DFT results

## amorphous TiO<sub>2</sub> surface of 4.1 OH/nm² carrying the O-MoOF<sub>3</sub>* product of the MoOF<sub>4</sub> step O-H* + MoOF<sub>4</sub> → O-MoOF<sub>3</sub>* + HF, H2 adsorbed, 1.46 nm² cell
r2SCAN+rVV10 results
remark: one patch of a glass that a learned potential made; the reference surface relaxed to a lower form
shortest distance from the molecule's H to the surface's Ti: 2.56 Å
net Bader charge of the adsorbed molecule: 0.01 e